Crystal  Case  Functional  Remark  Ead (negative values indicate attraction to the surface) [eV]
benzotriazole adsorbed on amorphous SiO2 with 4.1 OH per nm²  coverage 0.69 per nm², intact  RPBE-D3//r2SCAN+rVV10  the same calculation in r2SCAN+rVV10 missed its lab check; one small patch, and a learned potential made the glass; the surface is metastable, as it has a lower form  -1.33